With HSE06 on r²SCAN geometries, we obtain for a Ga atom (bonded to 4 O; 3.98 Å from the defect) at an O vacancy holding one H (charge +1; as H on metal; the missing O was bonded to 1 In and 2 Ga; nearest metals Ga at 2.0 Å, In at 2.1 Å, Ga at 2.2 Å, Ga at 3.1 Å and In at 3.6 Å) in amorphous mixed oxide of indium, gallium and zinc in the atomic proportions 1:4:1 (remark: such values missed their lab check; a learned potential made the glass) a ⁷¹Ga quadrupolar coupling constant C_Q of -10.0 MHz.
Calculations on Ag diffusion via vacancies in W (Pm-3n) (W-site substitutional–vacancy pair, vacancy also on the W site) with PBEsol on r²SCAN geometries (remark: not checked against measurements) yield a migration energy for three-dimensional diffusion of 3.10 eV, a highest saddle-point energy for solute jumps, relative to the most stable solute–vacancy pair of 1.87 eV and a solute–vacancy binding energy (positive = attractive) of 0.37 eV.
With HSE06 ΔSCF on r²SCAN+rVV10 geometries, we obtain for a C atom (in C2H6N; bonded to 3 H and N; one of 2 alike) of the adsorbed product of the step SiMe3(NMe2) → SiMe3* + NMe2* on fully dehydroxylated α-quartz SiO2(0001) face with surface siloxane bridges (at a coverage of 0.70/nm²) (remark: its lab check passed, but had no case like this; the product may have lower forms) a C 1s binding energy (referenced to the vacuum level of the adsorbate-free surface, calibrated to one measured line) of 291.10 eV.
Calculations on Ti–ring bond cleavage in Ti(cyclo[CCHCHCHCH])Cl3* yielding TiCl3* and cyclo[CCHCHCHCH]* on an Si/Ti-terminated Ti5Si3(0001) slab with harmonic transition-state theory on RPBE//rev-vdW-DF2 (remark: a bond is so stretched that an adsorbate may be little more than its pieces; the program warned about an electronic state) yield a log10(k_f/s⁻¹) at 200 °C of 10.0, a log10(k_f/s⁻¹) at 300 °C of 10.5 and a log10(k_f/s⁻¹) at 400 °C of 10.9.
Calculations on barium-doped ZrO2 in the polar Pca2_1 phase, Ba on 6.25% of cation sites with compensating V_O on 3.12% of O sites ((111) thin film, 0% epitaxial strain, one Zr30Ba2O62 SQS supercell, lowest unconstrained path found for ferroelectric switching of 32 f.u.) with PBEsol (remark: not checked against measurements) yield a ferroelectric switching barrier of 24.5 meV per formula unit.
With optB88-vdW on rev-vdW-DF2 geometries, we obtain for an ordered monolayer of the phosphonic acid C8H19O3P (R-PO(OH)2 → RPO3H* + H*, R = octyl, H* on a surface anion) on bare rutile GeO2(110) (remark: not checked against measurements; sensitive to the slab's thickness; a small difference, which magnifies errors; at one density or more, a proton has passed between the heads, so the equation gives their average form) a reaction energy per additional molecule as coverage goes from 2.80 to 3.74 nm⁻² (negative if favourable) of -2.2 eV.
Calculations on Mo substituting for W at the coincidence interface of tetragonal WSi2(110) with Ti-terminated TiN(111) (substituting on the most compressed W site, one solute atom per 0.71 nm², matched at 4:9 surface cells, rotated by 0.2°, TiN strained by 1.2% and 0.4%) with r2SCAN (remark: not checked against measurements; an idealized interface, with no sites tried inside the TiN) yield an energy change on moving the solute from a substitutional site in bulk WSi2 to the segregation site of 0.00 eV.
Calculations on Mo on Al's site in alpha-Al2O3 (R-3c) (net spin 3 μB at charge 0 and 2 μB at charge -1) with DD-r²SCAN (remark: the carrier changes its orbital on the way; from an extrapolated curve; such barriers missed their lab check, and real ones can be far lower) yield a classical electron trapping barrier from configuration-coordinate potential energy curves, defect charge 0 before capture of 0.27 eV.
Calculations on a C atom (in CO; bonded to O, and to 3 Pt of the surface; one of 2 alike) of the adsorbed product of the step Co(C5H5)(CO)* → Co(C5H5)* + CO* (earlier: CoCp(CO)2 dissociates at its bond to CO) on clean Pt(111) (at a coverage of 0.94/nm²) with r²SCAN+rVV10 (remark: the program warned about the relaxation's electronic state; the product may have lower forms) yield a carbon–oxygen bond length of 1.19 angstrom, a closest C–Pt contact distance to the surface of 2.08 angstrom, a C-Pt bond length to surface (max) of 2.09 angstrom and a height h above the top non-H atom of the adsorbate-free slab of 1.4 angstrom.
With HISS, we obtain for a missing C atom near the SiO2/4H-SiC(1-100) interface (in 4H-SiC, d = 1.2 Å from interface 2, site CN = 4 (Si)) (remark: one site in one model; a metastable level in HSE06; the carrier is trapped on other atoms nearby; involves a charge that breaks a bond of the interface's own; the same calculation in HSE06 missed its lab check) an E(-1/-2) − E_V in terms of the 4H-SiC valence band edge of 2.97 eV.
Calculations on Fe at the Si position in 3C-SiC (F-43m) (spin state with total moment 4 μB for defect charge 0 and 5 μB for defect charge -1) with DD-r²SCAN + one-dimensional multiphonon theory with HSE06 coupling (remark: other routes probably dominate; such values missed their lab check badly, and real capture can be far faster) yield an electron trapping cross-section at 300 K, direct multiphonon mechanism, trap charge 0 before capture of 2.1e-21 cm².
With HSE06, we obtain for Nb at the Si position in zinc blende Si0.5Ge0.5 (an ordered alloy, charge 0, spin 1/2, about D2d symmetry) a sum of Ge atomic spin populations of 0.03 electrons, a sum of Nb atomic spin populations of 0.91 electrons and a sum of Si atomic spin populations of 0.06 electrons.
With transition-state theory with Eckart tunneling on PBE0-D3(BJ)//ωB97X-D3(BJ), we obtain for the protonolysis reaction Hf(CH3O)4(g) + CH3CH2OH(g) → Hf(CH3CH2O)(CH3O)3(g) + CH3OH(g) (remark: the same calculation in ωB97M-V missed its lab check on rates; overstated, as the saddle lies below the reactants) a log10(k_∞/cm³ molecule⁻¹ s⁻¹) at 100 °C of -12.4, a log10(k_∞/cm³ molecule⁻¹ s⁻¹) at 200 °C of -12.8, a log10(k_∞/cm³ molecule⁻¹ s⁻¹) at 300 °C of -13.1 and a log10(k_∞/cm³ molecule⁻¹ s⁻¹) at 400 °C of -13.3.
With LAK ΔSCF on r²SCAN geometries, we obtain for an O atom (of a hydroxyl; neighbours Zn at 2.03 Å (which has 4 O), Ga at 2.04 Å (5 O), Zn at 2.15 Å (4 O); H at 0.970 Å; 0.97 Å from the defect) at interstitial H (charge -1; as a hydroxyl; nearest metals Ga at 2.4 Å, Zn at 2.4 Å, Zn at 2.5 Å, Ga at 3.0 Å and Ga at 3.4 Å) in amorphous GaZnO_x (Ga/Zn = 2/1) (remark: a learned potential made the glass; metals trap two of the electrons; includes a lasting rearrangement of the glass; without the cell's charged background, about 0.2 eV higher per unit of positive charge) an O 1s XPS binding energy shift vs. the mean over O atoms in the defect-free film of 1.97 eV.
With r2SCAN, we obtain for Re migration by the vacancy mechanism in Ta2C (P-3m1) (on Ta's site, paired with a vacancy of Ta) (remark: not checked against measurements; a structure wasn't relaxed in its final electronic state; activation energies built on it missed their lab check) an activation energy for migration within the (001) plane of 3.85 eV, an upper bound on the 3D migration barrier of 4.25 eV and a highest saddle-point energy for solute jumps, relative to the most stable solute–vacancy pair of 3.85 eV.
Calculations on the aqueous cleavage of the Si-Si bond of SiF3-SiH2CH3 (a cluster model of carbon-doped silicon) by F⁻ (associative pathway, 3 additional explicit waters, etchant concentration 1 mol/L) with B3LYP-D4/C-PCM (remark: this method missed its lab check) yield a Gibbs free energy at 25 °C of the upper point relative to the lower point (points taken from the ωB97M-V barrier) of 116.1 kJ/mol.
Calculations on crystalline germanium (Fd-3m) with 6.8×10²⁰ cm⁻³ of beryllium impurities occupying 1.56% of the lattice sites (neutral dopants arranged periodically, fixed undoped r2SCAN cell, without spin-orbit interaction, E_c evaluated at L) with LAK on r²SCAN geometries (remark: not checked against measurements) yield an impurity scattering potential for holes (rms matrix element times cell volume) at q = 0.55 Å⁻¹ and 0.38 eV from the valence band edge of 68 eV Å³.
With PBEsol on HSE06 geometries, we obtain for Ni at the La position in hexagonal La2O3 (charge -2, spin 1/2, about C1 symmetry, nucleus: Ni with 3 O at 1.94 to 2.10 Å and 2 La at 3.00 to 3.02 Å, part of the defect and with the most spin) a net unpaired spin inside the atomic Voronoi polyhedron of 0.861 electrons.
Calculations on antipolar Pbca-HfO2 with 6.25% of the host cations replaced by gadolinium and 1.56% of the oxygen sites left vacant to compensate (on a (001) polar-phase template at 0% epitaxial strain, in its own energetically favored orientation, one Hf30Gd2O63 quasirandom configuration) with r2SCAN (remark: not checked against measurements) yield an energy relative to the polar orthorhombic Pca2_1 film of -12.8 meV per formula unit.
With G0W0@ωB97X-D3(BJ)//ωB97X-D3(BJ), we obtain for gaseous V(NHMe)4 (name: tetrakis(methylamido)vanadium) (remark: not checked against measurements) a binding energy of occupied level 1, counted from the highest, with levels of like energy grouped of 7.4 eV, a binding energy of occupied level 2, counted from the highest, with levels of like energy grouped of 8.1 eV, a binding energy of occupied level 3, counted from the highest, with levels of like energy grouped of 8.3 eV, a binding energy of occupied level 4, counted from the highest, with levels of like energy grouped of 8.7 eV, a binding energy of occupied level 5, counted from the highest, with levels of like energy grouped of 9.4 eV and a binding energy of occupied level 6, counted from the highest, with levels of like energy grouped of 11.4 eV.
With r²SCAN+rVV10, we obtain for polar orthorhombic (Pca21) ZrO2 with La on 6.25% of the cation sites and Nb on 6.25% of the cation sites ((001) film at -2% biaxial strain, one quasi-random Zr28La2Nb2O64 cell, lowest unconstrained path found for polarization reversal in 32 formula units) a saddle-point volume per cation site of 33.68 Å³ and a theoretical bandgap (at the transition state) of 3.6 eV.
With r²SCAN ΔSCF on r²SCAN+rVV10 geometries, we obtain for a surface O atom (bonded to Zn, and to Sn of the adsorbate; accepting an H bond from O; 0.5 Å above the adsorbate-free surface's top heavy atom) beside the adsorbed product of the step O-Sn(iPr)(NMe2)2* + H2O → O-Sn(iPr)(NMe2)(OH)* + HNMe2 (earlier: Sn(iPr)(NMe2)3 binds at O-H and loses NMe2 as HNMe2) on hydroxylated wurtzite ZnO(0001) surface with 5.6 OH per nm² in bridge sites (at a coverage of 0.92/nm²) (remark: its lab check passed, but had no case like this; the slab has an unscreened polarization field; the slab's own field lowers the top's lines by roughly 0.2 eV against the substrate's; the product may have lower forms) an O 1s binding energy (referenced to the vacuum level of the adsorbate-free surface, calibrated to one measured line) of 532.16 eV, a ΔBE(O 1s) vs. the substrate peak of -1.11 eV and a ΔBE_initial(O 1s) vs. substrate peak of -1.18 eV.
Calculations on the reaction Rh(cod)(Cp)* → Rh(Cp)* + cod* on Rh(111) precovered with 5.1 H per nm² (1.57 nm² cell, cod: 1,5-cyclooctadiene) with harmonic transition-state theory on optB88-vdW//rev-vdW-DF2 (remark: the same calculation in rev-vdW-DF2 missed its lab check on clean surfaces' barriers; any barrier to entering the layer is left out; DFT didn't follow the whole path; may be too fast, as any rise to the separated fragments isn't counted) yield a log₁₀ of the reaction probability per gas-surface collision at 300 °C, without blocking by the layer of -3.4.
With r²SCAN+rVV10, we obtain for a Mo atom (bonded to 5 Cl, and to 2 Si and 2 Ti of the surface) of intact adsorbed MoCl5 on bare (001) surface of C54-TiSi2 (at a coverage of 0.64/nm²) (remark: the thin slab distorts; the surface is metastable, as it has a lower form; at best metastable, as a reacted form is lower) a Mo-Cl bond length (min) of 2.38 angstrom, a maximum Mo–Cl bond length of 2.66 angstrom, a Mo–Si bond length to the surface of 2.50 angstrom, a closest Mo–Ti contact distance to the surface of 3.11 angstrom, a Mo-Ti bond length to surface (max) of 3.12 angstrom and a height h above the top non-H atom of the adsorbate-free slab of 2.0 angstrom.